ZrSiC₂ [#186], biaxial ε∥ = -1.5%, (0001) plane by vdW-DF2 => volume 13.8 Å³ per atom
Mg₃Zn₄Se₇ [#160] by HSE06 => formation energy -1.10 eV per atom
ordered Sn₀.₅Ge₀.₂₅Si₀.₂₅ [#25], under 1 GPa by PET-OMat-S (machine-learned potential) => volume 28.3 Å³ per atom
Na2TaBiO6 [R3], +0.8% biaxial strain in the (10-10) plane by r2SCAN => volume 12.5 Å³ per atom
MoAlOCl₄ [#12] by r2SCAN (remark: doubtful) => largest spin moment on one atom 0.814 μB
Sn4S2SeTe [P4mm] by r2SCAN0 (remark: doubtful) => computed smallest direct gap 0.938 eV
Ti₃Ir₂PtAl₃ [#189] by TM => formation energy -0.84 eV per atom
Cd₂ZnS₂Te [#156] by HSE06 => computed smallest direct gap 0.549 eV
YCo₂Ge₂ [#139] by PBEsol (remark: without LO-TO splitting) => highest zone-center phonon frequency 311 cm⁻¹
Cs₂MgTiTe₄ [#121] by PBEsol => bulk modulus 18 GPa
B2 CoFe [#221] by r2SCAN-L => computed band gap 0.00 eV [experiment: CoFe (phase not stated): band gap 0 eV (metallic, no gap)]
Cs₃TaS₂Se₂ [#42], biaxial ε∥ = +1%, (001) plane by DD-r2SCANH => computed smallest direct gap 4.587 eV
NaBi₂TaO₆ [#146], biaxial ε∥ = -3%, (10-10) plane by r2SCAN (remark: without LO-TO splitting) => highest zone-center phonon frequency 738 cm⁻¹
Ti₃Co [#71] by r2SCAN => lowest optical phonon at the zone centre (negative if imaginary) 143.7 cm⁻¹
AgTeO3 [P21/m] by HSE06 => computed band gap 2.79 eV
In₂AlAs₂Sb [#44] by PET-OMat-S (machine-learned potential) => formation energy -0.22 eV per atom